First-principles data

| crystal | space group | method | remark | result |
|---|---|---|---|---|
| CuCoS2 | R-3m, No. 166 | DFT (r2SCAN) | - | single-crystal elastic constant C11 168 GPa; single-crystal elastic constant C12 49.1 GPa; single-crystal elastic constant C13 65.4 GPa; single-crystal elastic constant C33 337 GPa; single-crystal elastic constant C44 13.6 GPa; single-crystal elastic constant C14 -0.2 GPa |
| VFeNi6 | P4/mmm | DFT (r2SCAN) | - | modulus of rigidity 111 GPa; elastic modulus 285 GPa; Poisson ratio (ν) 0.29; density 8.78 g/cm3; bulk modulus 226 GPa; universal anisotropy 0.70 |
| MnGa2MoO8 | Cmmm, No. 65 | r2SCAN+U | - | electron m* (∥ c) 0.51 mₑ; m_e* along a 0.74 mₑ; b-axis electron effective mass 2.5 mₑ |
| La6NiGa2 | P-62m, No. 189 | DFT (r2SCAN) | metallic, and in good metals electrons carry most of the heat | K/G 3.01; longitudinal sound velocity 3.00 km/s; transverse acoustic velocity 1.44 km/s; Debye-averaged speed of sound 1.62 km/s; Debye temperature θ_D 157 K; theoretical minimum κ_L 0.35 W/(m·K) |
| Na2Hf(BO3)2 | R-3, No. 148 | DFT (r2SCAN) | - | electric field gradient V_zz at O -6.01 ×10²¹ V/m²; η_Q(O) 0.89; O NQCC (absolute value) 3.72 MHz; highest nuclear quadrupole resonance frequency of oxygen 1.00 MHz |
| ThPtIn | P-62m, No. 189 | DFT (r2SCAN) | - | average net Bader charge per Th atom 1.78 e; average net Bader charge per Pt atom -1.83 e; average net Bader charge per In atom 0.05 e |
| Na5SrBr7 | Cmcm | r2SCAN+rVV10 | - | number of electrons in occupied 4p states per Br atom 5.8; centre of gravity of the occupied Br 4p states with respect to the top of the valence band -1.08 eV |
| NiAu2F8 | C2, No. 5 | r2SCAN+U+rVV10 | - | formation energy per atom -1.4 eV per atom |